Calculated properties

formula  symmetry  case  theory  remark  result
ZrSi2C3  Pmm2  neutral C vacancy (site 4 of 4), 48-atom cell  r2SCAN  -  theoretical largest energy gap near the Fermi level 0.214 eV; theoretical highest occupied to lowest unoccupied eigenvalue gap 0.000 eV
Cd3STe2(11-20) surface  P3m1  film 8.9 angstroms in thickness  HSE06  -  specific surface energy 0.2 J m⁻²
V2Ru3Ge2  R3m  -  r2SCAN  doubtful: the gap is so narrow that the bands may be crossed or inverted  theoretical minimum direct energy gap 0.739 eV
BaLaAgS3(010) surface  P21/m  film 6.4 angstroms in thickness  HSE06  -  EA 2.5 eV